First-principles data

Q: What does rev-vdW-DF2//r2SCAN+rVV10 give for the reaction Mo(C6H6)2 → C12H11Mo* + H* (by C-H scission) at a full inhibitor layer of butanethiol (bound by BuSH → C4H9S* + ½ H2; 6.1 per nm²) on bare W(110) surface (1.48 nm² cell) (remark: not checked against measurements; from a constrained structure, not a true saddle; the inhibitors move aside, over an unknown barrier)?
A: The activation barrier (from the adsorbed state) is 6.94 eV.

Task: estimate the r2SCAN+rVV10 result for the reaction [C4H3S]* + Ru(tmm)(CO)3 → [C4H3S]Ru(tmm)(CO)2* + CO (Ru(tmm)(CO)3 = tricarbonyl(trimethylenemethane)ruthenium) at a full inhibitor layer of thiophene (bound by thiophene → C4H3S* + ½ H2; 4.7 per nm²) on bare Cu(111) surface (1.48 nm² cell) (remark: not checked against measurements; a higher saddle may lie on the way; from a constrained structure, not a true saddle; other bonds change too; the constraint may raise the top).
Answer: transition-state energy (relative to the separated reactants) 1.73 eV and activation barrier (from the adsorbed state) 2.32 eV

Task: estimate the HSE06-D3(BJ)//r2SCAN+rVV10 result for tetrakis(dimethylamido)hafnium adsorbed on a full inhibitor layer of p-toluidine (bound by toluidine + OH* → C7H8N* + H2O; 4.2 per nm²), less one molecule per cell, on amorphous HfO2 with 6.7 OH per nm² (1.19 nm² cell) (remark: not checked against measurements; one patch of a glass that a learned potential made).
Answer: molecular adsorption energy (negative if bound) -0.92 eV

Q: What does r2SCAN+rVV10 give for Si2Cl6 adsorbed on a full inhibitor layer of butanethiol (bound by BuSH → C4H9S* + ½ H2; 5.6 per nm²) on bare TiN(100) surface (1.78 nm² cell) (remark: not checked against measurements; the reference layer relaxed to a lower form)?
A: The molecular adsorption energy (negative if bound) is -0.37 eV.

Q: What does transition-state theory on ωB97M-V//r2SCAN+rVV10 give for HfCl4 adsorbed on a full inhibitor layer of benzoic acid (bound by PhCOOH + OH* → C7H5O2* + H2O; 3.4 per nm²) on amorphous SiO2 with 4.1 OH per nm² (1.45 nm² cell) (remark: not checked against measurements; one patch of a glass that a learned potential made; the slab has a lower form; with estimated vibrations)?
A: The Arrhenius activation energy of molecular desorption (250 °C) is 1.13 eV, the log10 of the rate constant of molecular desorption in s⁻¹ (150 °C) is 4.5, the log10 of the rate constant of molecular desorption in s⁻¹ (250 °C) is 7.1 and the log10 of the rate constant of molecular desorption in s⁻¹ (350 °C) is 8.8.

Q: What does optB88-vdW//r2SCAN+rVV10 give for tricarbonyl(trimethylenemethane)ruthenium adsorbed on a full inhibitor layer of benzenethiol (bound by PhSH → C6H5S* + ½ H2; 1.9 per nm²) on bare Ru(0001) surface (1.57 nm² cell) (remark: not checked against measurements)?
A: The molecular adsorption energy (negative if bound) is -0.69 eV.